Calculated properties

Task: estimate the BEEF-vdW result for a neutral vacant As site (8-fold site) in NaBe₄As₃ [R3̄m, No. 166] (32-atom cell).
Answer: calculated widest DOS gap near the Fermi level EF 0.312 eV and calculated energy separation between the highest filled and lowest empty states 0.000 eV

Task: estimate the r²SCAN result for AgAlSTe [I212121].
Answer: reciprocal of the direction-averaged inverse hole effective mass 0.538 mₑ

Q: What does HSE06 give for Al replacing Cu in a sheet of Cu₂CrSe₄ (1 in 8) (remark: doubtful)?
A: The calculated widest DOS gap near the Fermi level EF is 0.501 eV and the calculated energy separation between the highest filled and lowest empty states is 0.478 eV.

Q: What does LDA give for the (010) surface of Sc6SiSe5 [C2/m] (17.2 Å film)?
A: The calculated Eg is 0.0 eV.

Q: What does r²SCAN+rVV10 give for a neutral vacant Ni site (site 2 of 2) in PtNi₆Sn [P6̄m2, No. 187] (24-atom cell, from the pure elements) (remark: doubtful: it includes the strain energy of another functional's geometry)?
A: The E_f is 1.0 eV.

Q: What does r²SCAN+rVV10 give for a neutral vacant C site (next to 3 Al and 3 Ti) in Al₄Ti₃C₆ [R3̄m, No. 166] (52-atom cell)?
A: The density of states within about 0.4 eV of the Fermi energy is 0.173 states/eV per atom.

Task: estimate the r²SCAN result for Cu replacing Ni (site 2 of 5) in MnFe₅CoNi₅ [P4mm, No. 99] (5% Cu) (remark: doubtful: it relaxed to a cell whose proportions differ from the given one's by over 8%).
Answer: density of states within about 0.4 eV of the Fermi energy 0.671 states/eV per atom, spin polarization near EF -55.17 %, total spin magnetic moment of the cell 93.14 μB and maximum local spin moment 3.521 μB

Q: What does MACE-MPA-0 (machine-learned potential) give for Ti5O [C2/c]?
A: The bulk modulus B is 130 GPa.

Task: estimate the PBEsol result for a thin (001)-oriented layer of ordered LaP₀.₈As₀.₂ (about 11 Å thick ({110} on the underlying cubic axes), with Nd for the outermost La).
Answer: spin polarization near EF 81.31 % and maximum local spin moment 3.242 μB

Q: What does r²SCAN give for neutral N on the As site in ordered In₁.₅Ga₀.₅NAs [Amm2, No. 38] (32-atom cell, from the pure elements)?
A: The E_f is 0.4 eV.

Task: estimate the HISS+SOC result for a (001) film of ZrAgAl (about 11 Å thick (on the ordered crystal's own axes), with Au for the outermost Ag).
Answer: WF 4.0 eV

Task: estimate the PBEsol result for TiNbSi₄ [F222, No. 22].
Answer: formation energy from the elements -0.7 eV atom⁻¹